Computed values

HSE06 predicts that NaAgAl2S4 (space group I-4, #82) (+1% biaxial strain in the (001) plane) has a calculated VBM–CBM gap of 3.53 eV.